Computed values

We ran DD-PBE0 on HSE06 geometries on interstitial N in bixbyite In2O3 (Ia-3) (charge 0, spin 1/2, about C1 symmetry, nucleus: In with 5 O at 2.11 to 2.21 Å and 1 N at 2.40 Å, 2.4 Å from the atom with the most spin) (remark: the sign means little, as η is near 1) and found that its quadrupole coupling eQVzz/h of ¹¹⁵In is 99.0 MHz.
When a nearest-neighbor Vac_In–H_i pair in InGaZnO4 (P2/m) (Ga and Zn ordered in rows, charge -1, spin 1/2, on the In site with 6 O at a mean 2.19 Å, about Cs symmetry, nucleus: In with 6 O at 2.12 to 2.27 Å, 3.99 Å from the atom with the most spin, mean of 2 alike) is calculated with HSE06, the quadrupole coupling eQVzz/h of ¹¹⁵In is -129 MHz, the field-gradient asymmetry η is 0.56 and the net spin on the atom (in its Voronoi cell) is 0.000 electrons.